Task: estimate the MACE-MPA-0 (machine-learned potential) result for Sr6In2GaSi3 (No. 5).
Answer: transverse wave speed cT in a polycrystalline solid 2.328 km s⁻¹ and θD^el 244.1 K

Task: estimate the DFT-PBEsol result for CaCu2Al (No. 166) (remark: without LO-TO splitting).
Answer: highest optical phonon frequency at Γ 342 1/cm

Task: estimate the PET-OMat-S+D3(BJ) (machine-learned potential) result for CuAgB2S4 (No. 82) (+1.2% biaxial strain in the (100) plane).
Answer: lowest zone-center optical phonon frequency (negative if imaginary) 56.64 1/cm

Q: What does v2-sregTM give for SrTaIr2Al (No. 119) (on the lattice of SrHfIr2Al)?
A: The density of states within about 0.2 eV of the Fermi energy is 0.685 states/eV per atom.

Task: estimate the PET-MAD-S 1.6 (machine-learned potential) result for Hg3STe2 (No. 36).
Answer: E_f -0.20 eV/atom

Q: What does DFT (r2SCAN) give for BeCdSn2Bi4 (No. 82)?
A: The a-axis lattice constant is 6.474 angstrom, the c-axis lattice parameter is 13.14 angstrom, the crystal density is 7.206 g/cm³ and the mean nearest-neighbour distance is 2.691 angstrom.

Task: estimate the PBEsol+D3(BJ) result for Sr2Ga2Al2TeS7 (No. 8) (+1.2% uniaxial strain along [100]).
Answer: calculated Eg (direct) 2.722 eV

Q: What does DFT-PBEsol give for Y2B2O4SeS (No. 8)?
A: The bulk elastic modulus is 60 GPa.